Simulation summary

Calculations on a surface Ru atom (bonded to H, O and 9 Ru; 1.1 Å below the adsorbate-free surface's top heavy atom; one of 2 alike) beside reacted SiH2Cl2 (split into ClHSi (on O and Ru), H (on Ru) and Cl (on Ru)) on (2×2)-O/Ru(0001) (0.25 ML, hcp hollow) (areal coverage of 0.99 per square nanometer) with RPBE ΔSCF on r2SCAN+rVV10 geometries (remark: its lab check passed, but had no case like this; other products may be lower) yield a Ru 3d5/2 binding energy (referenced to the Fermi level, calibrated to one measured line) of 280.00 eV and a Ru 3d5/2 relative binding energy (substrate line set to zero) of 0.01 eV.